Calculated properties

compound, space group, system, functional, remark, result
Al2Nb6O11, P-3m1, -, HSEsol, -, calculated E_g^dir 1.99 eV; volumetric mass density 6.05 g/cm^3; energy relative to the most stable decomposition products -33 meV atom⁻¹
La3CSb, Pnma, -, r2SCAN, -, bulk modulus B 58 GPa
TiO₂-II, No. 60, interstitial Ag atom (Agᵢ), "the study of a defect (r2SCAN, against HSE06's band edges)", -, "E_form (mid-gap Fermi level, growth conditions favoring the defect) 4.45 eV; mid-gap formation enthalpy ΔH_f of the Ag interstitial (Δμ_Ag = 0 relative to the element) 4.45 eV"
hafnium platinum boride (Hf₁₀Pt₃B₁₇), No. 38, -, r2SCAN, -, volumetric mass density 12.88 g/cm^3; energy relative to the most stable decomposition products 31 meV atom⁻¹; cohesive energy (E_coh) 7.25 eV per atom; density of states at the Fermi level 0.18 per eV per atom
potassium copper vanadium selenide (K₂CuVSe₄), No. 70, -, r2SCAN, -, ε_elec from r2SCAN 6.18
titanium germanide (Ti₂₁Ge₁₁), No. 38, -, r2SCAN, -, bulk modulus B 134 GPa
ordered GeTe₀.₈₇₅Se₀.₁₂₅, No. 160, -, "the study of doping limits (r2SCAN+rVV10, against HSE06's band edges)", -, n-type doping limit below the conduction band minimum 0.54 eV; p-type Fermi-level pinning energy above the valence-band maximum -0.48 eV
titanium chromium carbide (TiCrC₂), No. 11, -, r2SCAN, -, shear modulus G 162 GPa; Young's modulus 402 GPa
Nd₂MgGeO₆, No. 14, -, HSE06, without LO-TO splitting, highest phonon wavenumber at q = 0 (without LO–TO splitting) 712 cm-1
NiPt3Zn4, I4/mmm, "(112) surface, no spin", r2SCAN, -, E_vac − E_F 4.83 eV
hafnium zirconium oxide (Hf₂ZrO₆), No. 136, (110) surface, r2SCAN, -, ionization potential (IP) 7.14 eV
calcium magnesium molybdenum sulfide (CaMgMo₆S₈), No. 1, -, r2SCAN+rVV10, -, shear modulus G 37 GPa; Young's modulus 95 GPa
Cd₃GeTe₄, No. 121, -, r2SCAN+rVV10, -, calculated E_g^dir 1.65 eV
lithium rhodium niobium oxide (Li₅₉RhNb₁₂O₆₀), No. 10, -, r2SCAN, -, V/N 9.7 A^3/atom
NaAgNi₂V₂O₈, No. 11, -, r2SCAN+rVV10, -, net spin moment 0.00 μ_B/atom
Te₇O₆F₃₀ (01-1) surface, No. 2, -, r2SCAN+rVV10, -, surface energy γ 0.14 J/m^2
Cs2Pd3Te4, Fmmm, -, DD-RSH-CAM with spin-orbit coupling, -, calculated electronic band gap 1.39 eV
NaNiAsO₄, No. 148, -, r2SCAN+U, -, mean surface energy of the equilibrium morphology 0.51 J/m^2; fractional area of the dominant set of symmetry-equivalent faces on the Wulff polyhedron 48 %; flatness of the Wulff construction 1.71; crystal elongation from the Wulff construction 1; sphericity (Wulff construction) 0.83; 5 nm particle formation energy -1.573 eV per atom
Mg7Mn2O10, C2, -, HSE06, -, V/N 9.7 A^3/atom
rhenium gallium silicide (ReGaSi), No. 129, (001) surface, r2SCAN, -, surface energy γ 1.77 J/m^2
Mg2CdZn2S5, Pmm2, face: (1 0 0), a search for surface states (r2SCAN), -, calculated part of the energy gap E_g taken up by surface states 0.00 eV; calculated energy by which filled surface states extend into the bandgap 0.00 eV; calculated in-gap extent of unoccupied surface states below the bulk CBM 0.00 eV
ordered Zr₁.₅Ti₀.₅CN, No. 166, -, r2SCAN, -, net spin moment 0.00 μ_B/atom
MgAl2SiN4, Pc, -, r2SCAN+rVV10, -, calculated electronic band gap 4.61 eV
Na₈Mg₉Al₆SiP₁₆, No. 8, -, r2SCAN, -, V/N 20.8 A^3/atom
In3AsSe3, Pmm2, (100) surface, r2SCAN+rVV10, -, surface energy γ 0.55 J/m^2
intermetallic NbCu₃Pb₁₀ (001) surface, No. 87, slab: large, r2SCAN, -, H adsorption energy (r2SCAN) 0.34 eV
intermetallic Sc₂Os (010) surface, No. 62, -, r2SCAN, -, surface energy γ 1.46 J/m^2
barium gallium telluride (BaGa₂Te₄), No. 97, -, r2SCAN+rVV10, -, V/N 34.8 A^3/atom
Sc2CI, P63/mmc, -, r2SCAN, -, bulk modulus B 81 GPa
Cs2Sc9Te12, P-31m, -, r2SCAN, -, shear modulus G 19 GPa; Young's modulus 48 GPa
Ta20C19, C2/m, -, r2SCAN, -, heat of formation -0.69 eV per atom
Rb2Ba4Mn5TeO18, R-3m, -, r2SCAN+U, -, crystal elongation from the Wulff construction 1.68; fractional area of the dominant set of symmetry-equivalent faces on the Wulff polyhedron 62 %; mean surface energy of the equilibrium morphology 0.72 J/m^2; 5 nm particle formation energy -2.140 eV per atom; sphericity (Wulff construction) 0.88